formula; case; functional; remark; result
a-InGaZnO (In:Ga:Zn = 3:1:1); O atom (bonded to 2 In and 2 Ga at 1.89 to 2.28 Å), defect-free, quenched sample 4; HSE06 on r2SCAN geometries; "such values missed their lab check; a learned potential made the glass"; quadrupole coupling C_Q of ¹⁷O 1.64 MHz
low-density a-InGaZnO4 (ρ = 4.75 g/cm³); "O atom (bonded to 1 In, 1 Ga and 1 Zn; to 1 In, 1 Ga and 2 Zn without the defect; 2.65 Å from the defect) at an O vacancy holding one H (charge +1; as H on metal; the missing O was bonded to 1 In, 1 Ga and 1 Zn; nearest metals In at 2.0 Å, Zn at 2.0 Å, Ga at 3.4 Å, In at 3.6 Å and Zn at 4.1 Å)"; DFT (r2SCAN); "such values missed their lab check; a learned potential made the glass; the sign means little, as η is near 1"; "quadrupole coupling C_Q of ¹⁷O -3.35 MHz; field-gradient asymmetry η 0.94"
a-InGaZnO (In:Ga:Zn = 3:1:2); O atom (bonded to 2 In and 1 Ga at 1.88 to 2.13 Å), defect-free, quenched sample 7; LAK on r2SCAN geometries; "such values missed their lab check; a learned potential made the glass"; quadrupole coupling C_Q of ¹⁷O 3.02 MHz
a-InGaZnO (In:Ga:Zn = 1:1:4); "O atom (bonded to 1 In and 3 Zn; 2.66 Å from the defect) at an O vacancy (charge 0; the missing O was bonded to 4 Zn; nearest metals Zn at 1.5 Å, Zn at 1.8 Å, Zn at 1.9 Å, Zn at 2.8 Å and Zn at 3.3 Å)"; DFT (r2SCAN); "such values missed their lab check; a learned potential made the glass"; "quadrupole coupling C_Q of ¹⁷O 1.69 MHz; field-gradient asymmetry η 0.28"
amorphous In-Ga-Zn oxide (In:Ga:Zn = 1:2:1); "O atom (bonded to 1 In, 2 Ga and 1 Zn; to 1 In and 2 Ga without the defect; 3.94 Å from the defect) at an O vacancy (charge +2; the missing O was bonded to 3 In; nearest metals In at 2.3 Å, In at 2.5 Å, In at 2.7 Å, Ga at 3.3 Å and Ga at 3.9 Å)"; DFT (r2SCAN); "such values missed their lab check; a learned potential made the glass"; "quadrupole coupling C_Q of ¹⁷O -4.33 MHz; field-gradient asymmetry η 0.47"
a-InGaZnO (In:Ga:Zn = 2:2:1); O atom (bonded to 1 In, 1 Ga and 2 Zn at 1.96 to 2.11 Å), defect-free, quenched sample 7; LAK on r2SCAN geometries; "such values missed their lab check; a learned potential made the glass"; quadrupole coupling C_Q of ¹⁷O -1.54 MHz
a-InGaZnO (In:Ga:Zn = 5:1:6); "O atom (bonded to 1 In and 2 Zn; 3.20 Å from the defect) at an O vacancy holding one H (charge -1; as H on metal; the missing O was bonded to 2 In and 2 Zn; nearest metals Zn at 1.8 Å, In at 2.0 Å, Zn at 2.3 Å, In at 2.7 Å and In at 3.7 Å)"; LAK on r2SCAN geometries; "such values missed their lab check; a learned potential made the glass; it may ionize in a larger cell; metals trap two of the electrons, and in HSE06 such forms are almost never as stable as charge +1"; quadrupole coupling C_Q of ¹⁷O -3.67 MHz
non-crystalline Ga-Zn oxide of metal composition Ga:Zn = 2:1; O atom (bonded to 1 Ga and 2 Zn at 1.81 to 1.94 Å), defect-free, quenched sample 2; r2SCAN with semicore states; "such values missed their lab check; a learned potential made the glass"; quadrupole coupling C_Q of ¹⁷O -3.94 MHz
amorphous In-Ga-Zn oxide (In:Ga:Zn = 10:1:1); "O atom (bonded to 3 In and 1 Ga; to 3 In without the defect; 2.63 Å from the defect) at interstitial H (charge -1; as H on metal; nearest metals In at 1.8 Å, In at 2.1 Å, In at 2.8 Å, In at 2.8 Å and In at 2.8 Å)"; LAK on r2SCAN geometries; "such values missed their lab check; a learned potential made the glass; usually not the lowest form at this charge"; quadrupole coupling C_Q of ¹⁷O -1.72 MHz
a-InGaZnO (In:Ga:Zn = 1:4:1); "O atom (bonded to 3 Ga; 2.85 Å from the defect) at an O vacancy (charge +2; the missing O was bonded to 3 Ga; nearest metals Ga at 2.0 Å, Ga at 2.1 Å, Ga at 2.2 Å, Ga at 2.9 Å and Ga at 3.5 Å)"; HSE06 on r2SCAN geometries; "such values missed their lab check; a learned potential made the glass; includes a lasting rearrangement of the glass"; quadrupole coupling C_Q of ¹⁷O 5.57 MHz
a-InGaZnO (In:Ga:Zn = 1:3:2); "O atom (bonded to 2 Ga and 2 Zn; 3.21 Å from the defect) at an O vacancy (charge 0; the missing O was bonded to 1 In, 1 Ga and 2 Zn; nearest metals Ga at 1.4 Å, Zn at 1.4 Å, In at 2.5 Å, Zn at 2.7 Å and Zn at 3.4 Å)"; HSE06 on r2SCAN geometries; "such values missed their lab check; a learned potential made the glass"; quadrupole coupling C_Q of ¹⁷O -2.76 MHz
a-InGaZnO (In:Ga:Zn = 1:1:2); "O atom (bonded to 1 In and 3 Zn; 3.13 Å from the defect) at interstitial H (charge +1; as a hydroxyl; nearest metals Zn at 2.6 Å, In at 2.6 Å, In at 2.8 Å, Zn at 2.8 Å and Ga at 3.0 Å)"; LAK on r2SCAN geometries; "such values missed their lab check; a learned potential made the glass; the sign means little, as η is near 1"; quadrupole coupling C_Q of ¹⁷O 0.99 MHz
a-InGaZnO (In:Ga:Zn = 4:2:3); "O atom (bonded to 1 In and 3 Zn; 2.83 Å from the defect) at an O vacancy (charge 0; the missing O was bonded to 1 In, 1 Ga and 1 Zn; nearest metals Ga at 1.5 Å, In at 1.7 Å, Zn at 2.3 Å, In at 3.2 Å and Zn at 3.4 Å)"; HSE06 on r2SCAN geometries; "such values missed their lab check; a learned potential made the glass"; quadrupole coupling C_Q of ¹⁷O -1.74 MHz
amorphous In-Ga-Zn oxide (In:Ga:Zn = 1:3:6); O atom (bonded to 1 Ga and 2 Zn at 1.79 to 1.95 Å), defect-free, quenched sample 1; r2SCAN with semicore states; "such values missed their lab check; a learned potential made the glass"; quadrupole coupling C_Q of ¹⁷O 5.35 MHz
a-InGaZnO (In:Ga:Zn = 2:1:1); "O atom (bonded to 1 In, 1 Ga and 1 Zn; 3.17 Å from the defect) at an O vacancy (charge +2; the missing O was bonded to 2 In and 2 Zn; nearest metals Zn at 2.2 Å, Zn at 2.4 Å, In at 2.5 Å, In at 2.7 Å and Ga at 2.9 Å)"; LAK on r2SCAN geometries; "such values missed their lab check; a learned potential made the glass; includes a lasting rearrangement of the glass"; quadrupole coupling C_Q of ¹⁷O 5.51 MHz
non-crystalline In-Zn oxide of metal composition In:Zn = 1:1; "O atom (bonded to 2 In and 1 Zn; 3.49 Å from the defect) at interstitial H (charge -1; as a hydroxyl; nearest metals In at 2.6 Å, In at 2.7 Å, In at 2.7 Å, Zn at 2.9 Å and Zn at 3.1 Å)"; DFT (r2SCAN); "such values missed their lab check; a learned potential made the glass; metals trap two of the electrons, and in HSE06 such forms are almost never as stable as charge +1; includes a lasting rearrangement of the glass; the sign means little, as η is near 1"; "quadrupole coupling C_Q of ¹⁷O -5.87 MHz; field-gradient asymmetry η 0.90"
a-InGaZnO (In:Ga:Zn = 4:1:1); "O atom (bonded to 4 In; 3.97 Å from the defect) at interstitial H (charge -1; as H on metal; nearest metals In at 1.9 Å, In at 2.0 Å, Ga at 2.8 Å, In at 3.0 Å and In at 3.1 Å)"; HSE06 on r2SCAN geometries; "such values missed their lab check; a learned potential made the glass; usually not the lowest form at this charge"; quadrupole coupling C_Q of ¹⁷O -1.80 MHz
non-crystalline In-Zn oxide of metal composition In:Zn = 2:1; "O atom (bonded to 3 In and 1 Zn; 3.36 Å from the defect) at an O vacancy (charge +2; the missing O was bonded to 3 In and 1 Zn; nearest metals Zn at 1.9 Å, In at 2.1 Å, In at 2.4 Å, In at 2.9 Å and In at 3.3 Å)"; HSE06 on r2SCAN geometries; "such values missed their lab check; a learned potential made the glass; includes a lasting rearrangement of the glass"; quadrupole coupling C_Q of ¹⁷O 2.52 MHz
amorphous In-Ga oxide (In:Ga = 1:1); "O atom (bonded to 2 In and 1 Ga; 3.29 Å from the defect) at interstitial H (charge -1; as a hydroxyl; nearest metals Ga at 2.5 Å, In at 2.6 Å, In at 2.8 Å, In at 2.9 Å and In at 3.0 Å)"; LAK on r2SCAN geometries; "such values missed their lab check; a learned potential made the glass; metals trap two of the electrons, and in HSE06 such forms are almost never as stable as charge +1; includes a lasting rearrangement of the glass"; quadrupole coupling C_Q of ¹⁷O 3.97 MHz
non-crystalline In-Ga oxide of metal composition In:Ga = 2:1; "O atom (bonded to 2 In and 2 Ga; 3.49 Å from the defect) at an O vacancy (charge +2; the missing O was bonded to 3 In and 1 Ga; nearest metals Ga at 2.1 Å, In at 2.4 Å, In at 2.6 Å, Ga at 3.2 Å and In at 3.3 Å)"; HSE06 on r2SCAN geometries; "such values missed their lab check; a learned potential made the glass"; quadrupole coupling C_Q of ¹⁷O 3.55 MHz
amorphous form of Ga2O3; O atom (bonded to 3 Ga at 1.84 to 2.01 Å) (the lower in coupling of 2 such), defect-free, quenched sample 3; HSE06 on r2SCAN geometries; "such values missed their lab check; a learned potential made the glass"; quadrupole coupling C_Q of ¹⁷O 5.21 MHz
amorphous form of In2O3; O atom (bonded to 4 In at 2.09 to 2.46 Å), defect-free, quenched sample 2; LAK on r2SCAN geometries; "such values missed their lab check; a learned potential made the glass"; quadrupole coupling C_Q of ¹⁷O -2.88 MHz
non-crystalline Ga-Zn oxide of metal composition Ga:Zn = 1:2; O atom (bonded to 1 Ga and 3 Zn at 1.88 to 2.06 Å), defect-free, quenched sample 2; DFT (r2SCAN); "such values missed their lab check; a learned potential made the glass; the sign means little, as η is near 1"; "quadrupole coupling C_Q of ¹⁷O -2.43 MHz; field-gradient asymmetry η 0.96"
non-crystalline In-Ga oxide of metal composition In:Ga = 3:1; "O atom (bonded to 2 In and 1 Ga; 3.90 Å from the defect) at interstitial H (charge -1; as a hydroxyl; nearest metals In at 2.6 Å, In at 2.7 Å, In at 2.8 Å, In at 2.9 Å and In at 3.1 Å)"; HSE06 on r2SCAN geometries; "such values missed their lab check; a learned potential made the glass; it may ionize in a larger cell; metals trap two of the electrons, and in HSE06 such forms are almost never as stable as charge +1"; quadrupole coupling C_Q of ¹⁷O 5.72 MHz